Calculated properties

crystal  system  method  remark  average surface M–O_3c bond length [Å]  average Bader charge of 3-fold coordinated surface O [e]  average surface M–O_4c bond length [Å]  average Bader charge of 4-fold coordinated surface O [e]  ⟨M–OH⟩ bond length for surface OH on 1 metal center [Å]  avg. OH Bader charge (at the surface, bound to 1 cation) [e]
substrate-free HfO2 film 5 cation layers thick, cut parallel to the (101) plane of the tetragonal P42/nmc crystal  indexing cell 3.6 Å × 3.6 Å × 5.2 Å, H2O uptake of 1 per 45 Å² per side  r²SCAN+rVV10  not checked against measurements  2.16  -1.34  2.19  -1.33  2.00  -0.65